Formula; Symmetry; System; Method; Remark; Highest zone-center phonon frequency [cm⁻¹]
sodium neodymium sulfide (NaNdS₂); R3̄m; biaxial ε∥ = -0.5%, (0001) plane; PET-OMat-S+D3(BJ) (machine-learned potential); without LO-TO splitting; 271